At the r²SCAN ΔSCF on r²SCAN+rVV10 geometries level, a surface Hf atom (bonded to 6 O, and to N of the adsorbate; 3.1 Å below the adsorbate-free surface's top heavy atom; one of 2 alike) beside intact adsorbed NH on amorphous HfO2 with a surface OH density of 6.7 nm⁻² (0.84 nm⁻² coverage) (remark: its lab check passed, but had no case like this; one small patch, and a learned potential made the glass; a bond of the surface opens; less sure for a transition metal in a compound) shows a Hf 4f7/2 CLS relative to the substrate component of 0.04 eV, an initial-state part of BE(Hf 4f7/2) − BE(substrate Hf 4f7/2) of -0.04 eV and a final-state term of ΔEB(Hf 4f7/2) relative to the substrate peak of 0.08 eV.